DFT results

With HSE06, we obtain for the (11-20) surface of NaHgF3 (space group R3c) (5.9 Å film) a calculated band-gap energy of 4.15 eV.

With HSE12s, we obtain for Ag$_{2}$ClBr (space group I$\bar{4}$2d) a calculated band-gap energy of 2.82 eV.

With vdW-DF-C09, we obtain for the (110) surface of Nb2MoNi (space group P4/mmm) (6.8 Å film) a calculated band-gap energy of 0.00 eV.

Calculations on the (0001) surface of ScPt2Zn2Ga2 (space group R-3m) (20.7 Å film) with HSE06 yield a calculated band-gap energy of 0.00 eV.

With HISS, we obtain for Ag2Al (space group Cm) a calculated band-gap energy of 0.00 eV.

With HSE06, we obtain for FeCoNi$_{6}$ (space group Cmcm) a calculated band-gap energy of 0.00 eV.

With PBEsol+DMFT, we obtain for D019 TiCo$_{3}$ (space group P6$_{3}$/mmc) a calculated band-gap energy of 0.00 eV.

Calculations on a sheet of W4MoS6Te4 (space group Cm) (1 layer) with HISS+SOC yield a calculated band-gap energy of 1.57 eV.

With HSE06, we obtain for Ti$_{4}$GaC$_{2}$S (space group P$\bar{6}$m2) a calculated band-gap energy of 0.00 eV.

With r2SCAN, we obtain for the (101) surface of Ag9Cu (space group P4/mmm) (11.3 Å film) a calculated band-gap energy of 0.00 eV.

With HSE06, we obtain for a (110) film of ScPt2In (about 7 Å thick, with Cd for the outermost In) a calculated band-gap energy of 0.00 eV.

Calculations on TaNb$_{3}$B$_{4}$ (space group Pm$\bar{3}$m) with HSE06 yield a calculated band-gap energy of 0.00 eV.

Calculations on a (0001)-oriented slab of Cu$_{3}$Sn (approximately 8 Å thick, with In on the outermost Sn sites) with LDA yield a calculated band-gap energy of 0.00 eV.

Calculations on SrSbH (space group P1) with HSE06 (remark: doubtful) yield a calculated band-gap energy of 0.32 eV.

With LDA, we obtain for a PtPdSi$_{4}$(11$\bar{2}$0) slab (space group R$\bar{3}$m) (thickness t = 6.1 Å) a calculated band-gap energy of 0.00 eV.

With r2SCAN, we obtain for the (110) surface of TiFeCoGa (space group F-43m) (6.1 Å film) (remark: doubtful) a calculated band-gap energy of 0.00 eV.

With r2SCAN, we obtain for Li$_{2}$AlGaSe$_{4}$ (space group Pc) a calculated band-gap energy of 2.98 eV.

Calculations on the (101) surface of Ba2Ag (space group I4/mmm) (11.7 Å film) with HSE06 yield a calculated band-gap energy of 0.00 eV.

With HSEsol+SOC, we obtain for a Sn$_{2}$HgBi$_{2}$(100) slab (space group P4/mbm) (thickness t = 4.3 Å) a calculated band-gap energy of 0.00 eV.

Calculations on an Y$_{7}$Pt$_{2}$Se$_{2}$(010) slab (space group Imm2) (thickness t = 22.6 Å) with HSE12 yield a calculated band-gap energy of 0.00 eV.

Calculations on a Ni$_{2}$AgIn$_{2}$(10$\bar{1}$0) slab (space group P$\bar{3}$m1) (thickness t = 11.2 Å) with r2SCAN+rVV10 yield a calculated band-gap energy of 0.00 eV.

Calculations on a BaMg$_{2}$Au(001) slab (space group Cmcm) (thickness t = 4.2 Å) with HSE06 yield a calculated band-gap energy of 0.00 eV.

Calculations on a (100)-oriented slab of Sc$_{2}$Pt$_{2}$Ga (thickness: approx. 8 Å, indexing: ordered cell, substitution: Sn for outermost Ga) with HSE06 yield a calculated band-gap energy of 0.00 eV.

Calculations on a rock-salt cerium monoxide(001) slab (thickness t = 7.4 Å) with HSE03 yield a calculated band-gap energy of 0.00 eV.

Calculations on the (100) surface of SrPtZn (space group P4/nmm) (10.8 Å film) with HSE06 yield a calculated band-gap energy of 0.00 eV.

With HSE06, we obtain for PbHgS$_{2}$ (space group P3m1) a calculated band-gap energy of 1.39 eV.

With r2SCAN+SOC, we obtain for HfTi$_{2}$C$_{3}$ (space group I4/mmm) a calculated band-gap energy of 0.00 eV.

With r2SCAN, we obtain for Ba2MgS2I2 (space group I4/mmm) a calculated band-gap energy of 2.79 eV.

Calculations on a two-dimensional crystal of ytterbium oxide bromide (YbOBr) (space group P4/nmm) (thickness of 2 layers) with sX-LDA (remark: 4f levels left out) yield a calculated band-gap energy of 5.45 eV.

With HSE06, we obtain for a ScHf$_{2}$Zn$_{9}$(100) slab (space group C2/m) (thickness t = 4.2 Å) a calculated band-gap energy of 0.00 eV.

Calculations on a Nb$_{2}$Co$_{3}$Ag(010) slab (space group Ama2) (thickness t = 8.3 Å) with HSE06 yield a calculated band-gap energy of 0.00 eV.

Calculations on Co8Al3Si5 (space group P1) with HSE06 yield a calculated band-gap energy of 0.00 eV.